{"compound": "MnPtAu2", "space_group": "P4/mmm", "method": "DFT (r2SCAN)", "absorption of a small sphere in water (400 to 700 nm) [μm²/μm³]": 14, "absorption of a small sphere in water (700 to 1350 nm) [μm²/μm³]": 3.3}
{"compound": "SnNbSe₂", "space_group": "P6̄m2, no. 187", "method": "DFT (r2SCAN)", "colour CIELAB (L*)": 70, "colour CIELAB (a*)": 4, "colour CIELAB (b*)": -2, "colour CIELAB (C*)": 5}
{"compound": "Sc₅Co₄Ag", "space_group": "P4/mmm, no. 123", "method": "DFT (r2SCAN)", "bulk modulus [GPa]": 95}
{"compound": "K₂PuHfTe₄", "space_group": "P2/m, no. 10", "method": "r2SCAN+rVV10", "sizes of spin moments (with spin-orbit coupling, Pu) [μB]": 4.96, "sizes of spin moments (with spin-orbit coupling, Hf) [μB]": 0.33, "net spin moment (with spin-orbit coupling) [μB per formula unit]": 5.81}
{"compound": "BaMgCu₂", "space_group": "P6₃/mmc, no. 194", "method": "DFT (r2SCAN)", "elastic constant (C11) [GPa]": 71.7, "elastic constant (C12) [GPa]": 43.8, "elastic constant (C13) [GPa]": 18.0, "elastic constant (C33) [GPa]": 57.1, "elastic constant (C44) [GPa]": 9.9}
{"compound": "TiMo2Sn", "space_group": "Ama2", "method": "DFT (r2SCAN)", "shear modulus [GPa]": 90.4, "Young's modulus [GPa]": 235, "Poisson ratio": 0.30, "density [g/cm³]": 8.91, "hydrostatic bulk modulus [GPa]": 194, "universal anisotropy index": 0.32}
{"compound": "C₃H₃InO₆", "space_group": "P6₃, no. 173", "method": "r2SCAN+rVV10", "electrons per atom (filled shells, In 5s)": 0.6, "band centre from the valence band top (filled shells, In 5s) [eV]": -5.76, "electrons per atom (filled shells, In 5p)": 0.8, "band centre from the valence band top (filled shells, In 5p) [eV]": -4.77, "electrons per atom (filled shells, H 1s)": 0.8, "band centre from the valence band top (filled shells, H 1s) [eV]": -5.24}
{"compound": "NaIrF₅", "space_group": "C2/c, no. 15", "method": "DFT (r2SCAN)", "remark": "Some of its fitted couplings may be false, so none of these values can be relied on", "Curie Weiss temperature [K]": -3.7}